DFT results

Q: What does r²SCAN give for BaHfN2 in P4/nmm (at 600 K)?
A: The lattice contribution to the thermal conductivity parallel to a is 3.7 W/mK, the b-axis lattice thermal conductivity is 3.7 W/mK and the κL,c is 2.2 W/mK.

Task: estimate the r²SCAN result for MgRuO4 in Pnc2 (at 600 K).
Answer: frequency below which phonons contribute 50% of κL 93 cm-1 and frequency below which phonons contribute 90% of κL 244 cm-1

Task: estimate the r²SCAN result for ordered Ga0.5Al0.5N in Pmc21.
Answer: mean on-site force constant Φii of Ga 306 N/m, mean on-site force constant Φii of Al 348 N/m and mean on-site force constant Φii of N 328 N/m

Task: estimate the r2SCAN+rVV10 result for BaSeS3 in Pnma.
Answer: rms displacement of Ba along the a axis at 298 K 0.127 Å, RMS atomic displacement (Ba, b axis, 298 K) 0.119 Å, u_rms of Ba along c at 298 K 0.114 Å, rms displacement of Se along the a axis at 298 K 0.105 Å, RMS atomic displacement (Se, b axis, 298 K) 0.100 Å and u_rms of Se along c at 298 K 0.109 Å